First-principles data

pristine NiSi(010) in the Pnma setting with b as the smallest lattice parameter, Pt atom (bonded to 4 C, and to Si of the surface) of intact adsorbed Pt(MeCp)Me3, areal coverage of 0.89 per square nanometer
functional: r2SCAN+rVV10
remark: the thin slab distorts; the surface is metastable, as it has a lower form; partly dissociated, with a bond stretched by over 18%; at best metastable, as a reacted form is lower
minimum bond distance r_min(Pt–C): 2.04 Å
d_max(Pt–C): 2.32 Å
interatomic distance of the Pt-Si bond (adsorbate to substrate): 2.47 Å
vertical position with respect to the top non-H surface atom prior to adsorption: 2.6 Å